With DFT-r2SCAN, we obtain for Zr6RuIr5 (P2/m, No. 10) a Fermi-level DOS projected onto Zr 4d orbitals (per eV per Zr atom) of 0.61, a Fermi-level DOS projected onto Ru 4d orbitals (per eV per Ru atom) of 0.51 and a Fermi-level DOS projected onto Ir 5d orbitals (per eV per Ir atom) of 0.44. With DFT-r2SCAN, we obtain for Sr2ZnIn2 (C2/m, No. 12) a Fermi-level DOS projected onto Sr 4d orbitals (per eV per Sr atom) of 0.62, a Fermi-level DOS projected onto Zn 3d orbitals (per eV per Zn atom) of 0.010, a Fermi-level DOS projected onto In 5s orbitals (per eV per In atom) of 0.031 and a Fermi-level DOS projected onto In 5p orbitals (per eV per In atom) of 0.94. With DFT-r2SCAN, we obtain for BaCa2 (Fd-3m, No. 227) a Fermi-level DOS projected onto Ba 5d orbitals (per eV per Ba atom) of 0.98 and a Fermi-level DOS projected onto Ca 3d orbitals (per eV per Ca atom) of 0.55. Calculations on Mg3Rh2Ga3 (Cmcm) with DFT-r2SCAN yield a Fermi-level DOS projected onto Rh 4d orbitals (per eV per Rh atom) of 0.66, a Fermi-level DOS projected onto Ga 4s orbitals (per eV per Ga atom) of 0.053 and a Fermi-level DOS projected onto Ga 4p orbitals (per eV per Ga atom) of 0.49.